{"formula": "Al2 Fe3 Ga1", "sg": "P4/mmm", "xc": "r²SCAN", "remark": "doubtful: it relaxed to a cell whose proportions differ from the given one's by over 8%", "average volume per atom [A^3/atom]": 12.6}
{"formula": "Cu1 Mo1", "sg": "P2_1/m", "xc": "PBEsol", "formation enthalpy [eV/atom]": 0.16}
{"formula": "Cl6 Cs1 La1 Na2", "sg": "R3", "xc": "PBEsol", "lowest ω_opt(Γ) (< 0 if imaginary) [1/cm]": 41.19, "average high-frequency dielectric constant": 2.725, "n_avg (long-wavelength limit, mean over directions)": 1.651, "birefringence Δn (ne − no)": -0.013}
{"formula": "Ba3 O7 Sr4", "sg": "Immm", "case": "-2.4% uniaxial deformation along [001]", "xc": "optB88-vdW", "average volume per atom [A^3/atom]": 19.3}
{"formula": "Ga1 Li1 Se4 Si1", "sg": "I-4", "xc": "HSE06", "calculated VBM–CBM gap [eV]": 3.69}
{"formula": "HfAgSn", "sg": "P63mc", "xc": "PBEsol", "K0 [GPa]": 114}
{"formula": "CrCdAlF6", "sg": "P312", "case": "on the lattice of CrCdInF6", "xc": "r²SCAN", "highest spin magnetic moment among all atomic sites [μB]": 2.568}
{"formula": "Bi2 Ca1 Mn2", "sg": "P2_1/m", "xc": "HSE06", "remark": "not the ground state; doubtful: it relaxed to a cell whose proportions differ from the given one's by over 8%", "calculated VBM–CBM gap [eV]": 0.00}
{"formula": "In3Al2As5", "sg": "I-4m2", "xc": "PET-OMAD-S (machine-learned potential)", "elastic stiffness c44 [GPa]": 37.75, "Poisson's ratio (Voigt–Reuss–Hill average)": 0.290, "HV (empirical estimate) [GPa]": 4.309, "longitudinal wave velocity of the polycrystalline aggregate [km/s]": 4.420, "transverse wave speed cT in a polycrystalline solid [km/s]": 2.403, "Debye temperature (elastic) [K]": 269.5}
{"formula": "K2 Li1 Nb1 O4", "sg": "I-4", "xc": "MACE-MPA-0 (machine-learned potential)", "remark": "doubtful: it relaxed to a cell whose proportions differ from the given one's by over 8%", "lowest ω_opt(Γ) (< 0 if imaginary) [1/cm]": 64.32}
{"formula": "In1 Pt4 Sr1", "sg": "F-43m", "xc": "PET-OMat-S (machine-learned potential)", "average volume per atom [A^3/atom]": 19.4}
{"formula": "B4 Ca2 Fe4 N1 O1", "sg": "Cmmm", "xc": "PET-OMat-S (machine-learned potential)", "isotropic shear modulus μ (Hill approximation) [GPa]": 59.86, "E_VRH [GPa]": 144.1, "Poisson's ratio (Voigt–Reuss–Hill average)": 0.204, "longitudinal wave velocity of the polycrystalline aggregate [km/s]": 6.050, "transverse wave speed cT in a polycrystalline solid [km/s]": 3.690, "Debye temperature (elastic) [K]": 532.0}
{"formula": "Ca2PdNiZn", "sg": "Imm2", "case": "at 10 GPa", "xc": "r²SCAN", "first-shell Pd bond distance (max.) [Å]": 2.894, "dilatation ΔV/V [%]": -11.10}
{"formula": "kesterite-type Cu2ZnGeTe4", "xc": "HSE06", "calculated VBM–CBM gap [eV]": 0.70}
{"formula": "ordered CdS0.75Te0.25", "sg": "P-4m2", "xc": "Stillinger-Weber (force field)", "isotropic shear modulus μ (Hill approximation) [GPa]": 32.78, "E_VRH [GPa]": 82.23, "elastic stiffness c11 [GPa]": 98.62, "elastic stiffness c12 [GPa]": 28.48, "elastic stiffness c13 [GPa]": 38.81, "elastic stiffness c33 [GPa]": 92.88}
{"formula": "TaSiP", "sg": "P4/nmm", "xc": "r²SCAN", "remark": "without LO-TO splitting", "highest phonon wavenumber at q = 0 (without LO–TO splitting) [1/cm]": 463}
{"formula": "Pb6 S2 Se3 Te1", "sg": "C2/m", "xc": "r²SCAN", "remark": "doubtful: it includes the strain energy of another functional's geometry", "formation enthalpy [eV/atom]": -0.62}
{"formula": "Ti2Sn2PtS10", "sg": "P-3m1", "case": "on the lattice of Zr2Sn2PtS10", "xc": "r²SCAN+rVV10", "remark": "without LO-TO splitting", "highest phonon wavenumber at q = 0 (without LO–TO splitting) [1/cm]": 365}
{"formula": "Ag1 Al1 Cl6 Cs2", "sg": "Fm-3m", "case": "at the lattice parameters of Cs2KAlCl6", "xc": "r²SCAN+D3(BJ)", "remark": "without LO-TO splitting", "highest phonon wavenumber at q = 0 (without LO–TO splitting) [1/cm]": 277}
{"formula": "V3 W5", "sg": "P4/mmm", "case": "at the lattice parameters of Ta3W5", "xc": "HSE06", "calculated VBM–CBM gap [eV]": 0.00}
{"formula": "Ba1 Rh6 Si4", "sg": "P-6m2", "xc": "r²SCAN+SOC", "near-Fermi-level density of states (DOS, window half-width ≈ 0.4 eV) [states/eV per atom]": 0.340}
{"formula": "Cd1 Hg1 Se3 Zn1", "sg": "Pmm2", "xc": "PBEsol", "K0 [GPa]": 55}
{"formula": "C2 In1 S1 Ti4", "sg": "P-6m2", "xc": "LDA", "remark": "doubtful: it includes the strain energy of another functional's geometry", "formation enthalpy [eV/atom]": -1.11}
{"formula": "Al2 As1 In1 P2", "sg": "I-4m2", "case": "at the lattice parameters of GaAl2P2As", "xc": "PBEsol", "lowest ω_opt(Γ) (< 0 if imaginary) [1/cm]": 68.31}